Computed values

Crystal & Space group & System & Functional & Remark & Substitutional energy [eV] \\
\hline
Mg2LaAg & F-43m, cubic & K-on-La substitution, sublattice concentration 1/8 & PET-OMat-S (machine-learned potential) & - & 1.6 \\
TlCuMnSe2 & I-4m2, tetragonal & Al-on-Mn substitution, sublattice concentration 1/5 & GAM & not the ground state; doubtful: it includes the strain energy of another functional's geometry & 1.4 \\
PtAgBi6 & R-3, rhombohedral & Au-on-Ag substitution, sublattice concentration 1/4 & r²SCAN+SOC & - & -0.5 \\
Cu3Au-type Pt3In & - & Ti-on-In substitution, sublattice concentration 1/8 & LDA & doubtful: it includes the strain energy of another functional's geometry & -2.6 \\
Ta2NbMoSe8 & P-6m2, hexagonal & vanadium-on-Nb substitution, sublattice concentration 1/4 & HSE06+D3(BJ) & doubtful: it includes the strain energy of another functional's geometry & -0.6 \\
fcc Co & - & substitutional W, sublattice concentration 1/27 & r²SCAN+rVV10 & - & 1.4 \\
rhombohedral LaGaO3 & - & Te-on-Ga substitution, sublattice concentration 1/6 & PBEsol & doubtful: two programs disagree under PBEsol & 5.1 \\
ordered SrAu2Ga1.5Al0.5 & C222, orthorhombic & Pd-on-Au substitution (site 3 of 3), sublattice concentration 1/12 & PBEsol & - & -0.2 \\
Ba4Ru3O10 & Cmce, orthorhombic & P-on-O substitution (site 1 of 4), sublattice concentration 1/20 & r²SCAN & - & 4.4 \\
MnPd5S & P4/mmm, tetragonal & vanadium-on-Mn substitution, sublattice concentration 1/4 & r²SCAN & - & 0.7 \\
HfRhPtAl & I-4m2, tetragonal & Sc-on-Hf substitution, sublattice concentration 1/8 & r²SCAN+SOC & doubtful: it includes the strain energy of another functional's geometry & -0.4 \\
VMoAs4 & Cm, monoclinic & P-on-As substitution (next to 3 As, 2 Mo and 1 V), sublattice concentration 1/24 & HSE06 & - & -0.3 \\
TiCrC2 & P63/mmc & Si substituting for C, 1 in 16 & r²SCAN+rVV10 & - & 2.9 \\
TiCu6Al & Pmm2 & Si substituting for Al, 1 in 4 & PBEsol & - & 0.6 \\
KYSiS4 & P21, monoclinic & Hf-on-Y substitution, sublattice concentration 1/4 & PBEsol & - & 2.5 \\
monoclinic YNbO4 & - & Br-on-O substitution (4-fold site), sublattice concentration 1/16 & SCAN & doubtful: it includes the strain energy of another functional's geometry & 5.4 \\
MgLa2Cu4Si3 & P-4m2, tetragonal & Ca-on-Mg substitution, sublattice concentration 1/4 & r²SCAN & - & 0.7 \\
ZrPS & C2/m, monoclinic & Te-on-S substitution, sublattice concentration 1/10 & PBEsol & - & 1.9 \\
Zr9Mo4O3 & P63/mmc, hexagonal & Hf-on-Zr substitution (14-fold site), sublattice concentration 1/18 & WC & doubtful: it includes the strain energy of another functional's geometry & 0.0 \\
L12 PtNi3 & Pm-3m, cubic & Cu-on-Ni substitution, sublattice concentration 1/24 & SevenNet-l3i5 (machine-learned potential) & - & 0.0 \\
Zn3In2Ge3N8 & Pm & As substituting for N (site 2 of 8), 1 in 16 & HSE06 & doubtful: it includes the strain energy of another functional's geometry & 1.4 \\
SrMg4Pd2 & P42/mnm, tetragonal & Au-on-Pd substitution, sublattice concentration 1/8 & LDA & doubtful: it includes the strain energy of another functional's geometry & -0.2 \\
chalcopyrite ZnGeP2 & - & Cd-on-Ge substitution, sublattice concentration 1/8 & r²SCAN & - & 1.6 \\
Ta7NbN4 & P3m1 & C substituting for N (site 4 of 4), 1 in 16 & MACE-MPA-0 (machine-learned potential) & - & 0.9 \\